Q: What does r2SCAN+rVV10 give for ReSbSiO8 [C2221]?
A: The enthalpy of formation is -1.94 eV/atom.